Calculated properties

Compound	Symmetry	Case	Functional	Result
Zn2SiS4	I-42d	-	hybrid DFT (HSE06)	calculated minimum direct band gap 3.579 eV
BaScCoO₆	No. 149	constrained to the BaScIrO₆ lattice	BLYP	calculated bandgap energy 0.00 eV
ZrIr₂Au	No. 123	-	PET-OMAD-S (machine-learned potential)	minimum optical phonon frequency ω_min at the Γ point (imaginary modes negative) 115.8 cm^-1
CaTiPt6	P4/mmm	-	PET-OMat-S (machine-learned potential)	minimum optical phonon frequency ω_min at the Γ point (imaginary modes negative) 72.35 cm^-1
MgSn₂As₂	No. 166	-	DFT (r2SCAN)	average volume per atom 24.1 Å³ per atom
H2Ca2O3	P-3m1	+1.6% uniaxial strain along [11-20]	r²SCAN+rVV10	electron band mass 0.52 m0
Fe₂Pt	No. 164	-	PBEsol+SOC	net spin moment 2.01 μB/atom
NbCu2Al	P4/mmm	-	OFR2	calculated bandgap energy 0.00 eV
NiAgPd₂In₂	No. 156	(112̄0) plane strained biaxially by +1%	DFT-PBEsol	near-Fermi-level density of states (DOS, window half-width ≈ 0.2 eV) 0.450 states/eV per atom; elastic strain energy 2.164 meV atom⁻¹; half-trace of the in-plane stress tensor (compression negative) 2.091 GPa
Be₂Zn₂STe₃	No. 25	at a pressure of 2 GPa	DFT-PBEsol	electron band mass 0.37 m0
Hf₃Ru₄Zn	No. 166	-	DFT (r2SCAN)	formation energy -0.66 eV/atom
CsAsCl₆	No. 166	-	DFT (r2SCAN)	calculated minimum direct band gap 1.365 eV
MnAl12	Im-3	-	OFR2	average volume per atom 15.6 Å³ per atom
benzene I (C₆H₆)	-	(010) plane strained biaxially by +2.25%	HSE06+D3(BJ)	electron band mass 2.43 m0
Ba₂MnTeO₆	No. 123	ordered P4/mmm structure with 67% unlike-atom pairs	hybrid DFT (HSE06)	calculated bandgap energy 0.00 eV
Au₆Sn₅	No. 15	biaxially strained by +1.5% in the (001) plane, cell otherwise fixed	DFT (r2SCAN)	average nearest-neighbour interatomic distance 2.810 Å; distance from tin to the closest atom in its first coordination shell 2.763 Å; distance from tin to the furthest atom in its first coordination sphere 3.098 Å